DFT results

bare Rh(111), surface Rh atom (bonded to 9 Rh, and to Ga of the adsorbate; level with the adsorbate-free surface's top heavy atom; one of 2 alike) beside reacted GaCl3 (split into ClGa (on Rh) and 2 × Cl (on Rh)), coverage 1.01 per nm² | PBEsol ΔSCF on r2SCAN+rVV10 geometries (remark: its lab check passed, but had no case like this; other products may be lower) | binding energy of the Rh 3d5/2 photoemission line (zero at the Fermi level, calibrated using one measured line) 306.77 eV | E$_{B}$(Rh 3d5/2) − E$_{B}$(substrate Rh 3d5/2) -0.45 eV